adsorbate-free Ru (0001) facet, surface Ru atom (bonded to 9 Ru, and to 2 C of the adsorbate; 0.1 Å above the adsorbate-free surface's top heavy atom; one of 2 alike) beside the adsorbed product of the step Ru(EtCp)2 → Ru(EtCp)* + EtCp*, coverage 0.99 per nm² by PBEsol ΔSCF on r2SCAN+rVV10 geometries (remark: its lab check passed, but had no case like this; the product may have lower forms) -> Ru 3d5/2 binding energy (referenced to the Fermi level, calibrated to one measured line) 279.71 eV, ΔEB(Ru 3d5/2) relative to the substrate line -0.28 eV